Simulation summary

An O atom (bonded to 3 In and 1 Zn; 3.86 Å from the defect) at interstitial H (charge -1; as H on metal; nearest metals Ga at 1.6 Å, Zn at 1.8 Å, Zn at 2.5 Å, Ga at 2.6 Å and Zn at 2.7 Å) in amorphous InGaZnO4 (cooled at 3 K/ps) was studied in DFT-r2SCAN (remark: such values missed their lab check; a learned potential made the glass; usually not the lowest form at this charge), where its C_Q (e²qQ/h) of ¹⁷O equals 2.12 MHz and its quadrupole asymmetry parameter η equals 0.47.
An O atom (bonded to 2 Ga and 1 Zn; 3.16 Å from the defect) at an O vacancy (charge 0; the missing O was bonded to 2 In and 1 Ga; nearest metals In at 1.6 Å, Ga at 1.9 Å, In at 2.0 Å, Ga at 3.2 Å and Ga at 3.2 Å) in non-crystalline In–Ga–Zn oxide with [In]:[Ga]:[Zn] = 1:3:2 was studied in HSE06 on r2SCAN geometries (remark: such values missed their lab check; a learned potential made the glass), where its C_Q (e²qQ/h) of ¹⁷O equals 5.94 MHz.